DFT results

Calculations on polar orthorhombic (Pca21) HfO2 with Sc on 12.5% of the cation sites and Mo on 6.25% of the cation sites (stress-free, one quasi-random Hf26Sc4Mo2O64 cell) with r2SCAN (remark: not checked against measurements) yield a one third of the trace of the optical dielectric tensor of 4.92.

Calculations on the S_Si defect 5.4 Å beneath the Sc-terminated (010) surface of ScSi (b > a > c) with rev-vdW-DF2 (remark: run without spin, though it may be magnetic) yield a h_S above the clean-surface top atomic plane of -5.07 Å, an off-site relaxation distance of sulfur of 0.32 Å, a S–Sc nearest-neighbour distance of 2.54 Å, a S–Si nearest-neighbour distance of 2.79 Å, a S Bader charge of -1.43 e and a maximum relaxation distance of any host atom of 0.13 Å.

With HSE06, we obtain for a gallium–chlorine defect pair (Ga_Si–Cl_C) in 4H-SiC (ground-state configuration in each charge state) (remark: not checked against measurements) a relaxation volume in charge state +2 with the Fermi level at the valence band maximum of 13.4 Å3, a trace of the relaxation volume tensor for q = +2, EF at the CBM of 14.2 Å3, a dE_f/dε_∥ ((001) biaxial strain, tension positive, charge state +2, EF = E_VBM) of -420 meV/%, a minimum ∂E_form/∂ε over orientations, uniaxial tension along [100] with lateral relaxation, charge state +2, Fermi level at Ev of -185 meV/% and an upper limit over orientations of the formation energy vs. tensile strain slope, uniaxial stress along [100], charge +2, Fermi energy at the valence band edge of -157 meV/%.

Calculations on Mo diffusion along the coincidence interface of Ru(0001) with Ta-terminated WC-type TaN(0001) (commensurate 16:13 interface supercell, rotated 13.9°, TaN strained 2.2%/2.2%) with r2SCAN (remark: this method missed its lab check; an idealized interface) yield a relative energy of substitutional Mo, referenced to the most stable Mo state there of 0.00 eV.

Calculations on the gas-phase MoCl5···Al(C2H5)3 adduct formed prior to ligand exchange to Mo(C2H5)Cl4 and Al(C2H5)2Cl (doublet spin state) with ωB97X-D3(BJ) yield a distance between the Mo and Cl atoms whose bond is broken in the reaction of 2.35 Å, a bond order (Mayer) of the Mo–Cl bond broken on going from reactants to products of 0.91, a distance between the Al and C atoms whose bond is broken in the reaction of 1.97 Å, a bond order (Mayer) of the Al–C bond broken on going from reactants to products of 1.02, a Mo-C internuclear distance for the bond formed in going from reactants to products of 4.26 Å and a Mo–C Mayer BO (bond made in the reaction) of 0.00.

Calculations on an O atom (neighbours Zn at 1.99 Å (which has 4 O), In at 2.11 Å (6 O), In at 2.12 Å (5 O); 3.23 Å from the defect) at an O vacancy (charge 0; the missing O was bonded to 3 In and 1 Zn; nearest metals In at 2.0 Å, In at 2.2 Å, In at 2.5 Å, Zn at 3.3 Å and In at 3.5 Å) in indium zinc oxide (amorphous, 5 In per 1 Zn) with r2SCAN with half a core hole (remark: such values missed their lab check; a learned potential made the glass; it may ionize in a larger cell) yield a defect-induced shift of the same atom's O K-edge onset of -0.29 eV and an O K-edge XAS centroid shift vs. the same atom in the defect-free structure of 0.23 eV.

With LAK on r2SCAN geometries, we obtain for an O atom (bonded to 3 In at 2.03 to 2.13 Å) (the higher in coupling of 2 such) in amorphous oxide with a metal composition of In:Ga:Zn = 4:1:1 (quenched, defect-free, sample ID 7) (remark: such values missed their lab check; a learned potential made the glass) a NQCC C_Q for ¹⁷O of 5.33 MHz.

With r2SCAN+rVV10, we obtain for an N atom (bonded to C and W) of intact adsorbed W(NtBu)2(NMe2)2 on clean (001)-oriented C54 TiSi2 surface (surface coverage 0.64 nm⁻²) (remark: the thin slab distorts; the surface is metastable, as it has a lower form; partly dissociated, with a bond stretched by over 18%; a bond of the surface opens) an interatomic distance between bonded N and C atoms of 1.44 Å, an interatomic distance between bonded N and W atoms of 1.78 Å and a height above the topmost non-hydrogen atom of the adsorbate-free surface of 3.1 Å.

With r2SCAN+rVV10, we obtain for the Zn_4 cluster on α-Al2O3(0001) hydroxylated with 15.3 bridging OH per nm² (minimum-energy surface-parallel geometry) (remark: the flat form isn't level) a smallest Zn-Zn separation within the cluster of 2.58 Å, a d_min to surface O of 2.24 Å, a Q_Bader of the cluster of 0.09 e, a μ_spin(cluster), Hirshfeld of 0.0 μB and an adhesion energy relative to the free cluster frozen in its supported geometry (positive = bound) of 1.11 eV.

With HSE06, we obtain for a nitrogen–gallium defect pair (N_O–Ga_Zr) in monoclinic ZrO2 (P2_1/c) (charge +3, spin 1/2, on the O site with 3 Zr at a mean 2.09 Å, about C1 symmetry, nucleus: Zr with 7 O at 2.07 to 2.31 Å, 3.26 Å from the atom with the most spin) (remark: the isotropic part lacks core polarization) an axial hyperfine parameter b of ⁹¹Zr (defined by A∥ = a + 2b) of -3.25 MHz.

With rev-vdW-DF2, we obtain for CH2CH2I adsorbed on Mo(110) precovered with 2.9 (CH3)3CN per nm² (1.75 nm² cell) (remark: an adsorbed state may be short-lived) a shortest C-Mo distance (adsorbate C, surface Mo) of 2.29 Å, a shortest H-Mo distance (adsorbate H, surface Mo) of 2.13 Å, a d_max(C-H) within the adsorbate of 1.14 Å, a C-C bond length of the adsorbed species of 1.48 Å and an intramolecular C–I bond length of the adsorbed species of 2.36 Å.

With r2SCAN with semicore states, we obtain for a Ga atom (bonded to 5 O at 1.84 to 2.03 Å) in amorphous oxide with a metal composition of In:Ga:Zn = 1:4:1 (quenched, defect-free, sample ID 4) (remark: such values missed their lab check; a learned potential made the glass) a ⁷¹Ga C_Q of -9.4 MHz.

Calculations on an N atom (bonded to H, N and C) of intact adsorbed benzotriazole on bare monoclinic HfO2(-111) (coverage 0.76 per nm²) with r2SCAN ΔSCF on r2SCAN+rVV10 geometries (remark: its lab check passed, but had no case like this; at best metastable, as a reacted form is lower) yield a N 1s BE (vs. E_vac of the adsorbate-free surface, one-point calibration to experiment) of 407.71 eV.

Calculations on a Ge dangling bond (backed by three O) with added O near the interface of GeO2 on Ge(001) (a-GeO2 side of interface 2, d = 3.6 Å) with HISS (remark: one site in one model; shallow levels aren't counted; a lower structure may be missing; the passivant also bonds to other atoms; its rebonding leaves an atom further out short of a bond) yield a preferred charge state for a Fermi level at the Ge valence-band edge of 1 e and an equilibrium defect charge for the Fermi level at EC of Ge of -1 e.

With PBEsol, we obtain for tetragonal (P42/nmc) Hf0.5Zr0.5O2 co-doped with 12.5 at.% Sc and 6.25 at.% W (cation basis) (fully relaxed Hf13Zr13Sc4W2O64 supercell, one special quasi-random structure) (remark: not checked against measurements; the tetragonal cell is distorted, and is tetragonal only on average) a one third of the trace of the optical dielectric tensor of 5.37.

With PBEsol (partly with r2SCAN force constants) + T-matrix and Boltzmann transport, we obtain for iron in an interstitial position (Fe_i) in β-Ga2O3 (C2/m) (charge state +3, 5 unpaired electrons, free-carrier scattering neglected, defect concentration 1 × 10²⁰ cm⁻³, directionally averaged) (remark: the same calculation in r2SCAN missed its lab check on dopants that give free carriers; the defect's scattering is probably a little low; leaves out scattering by the defect's spin or reorientation; probably a little high, from the phonon mesh; rough, as a distortion around the defect is nearly unstable) a lattice thermal conductivity suppression (1 − κL/κL,0) at 300 K of 36 % and a defect-induced thermal resistivity at 300 K of 33 m K/kW.